Computed values

Within WC, RuNbCN (space group P-6m2) is found to have an average volume per atom of 12.0 Å³ per atom.
Within PBE+U, V9CrO15F5 (space group Amm2, #38) is found to have an average volume per atom of 11.0 Å³ per atom.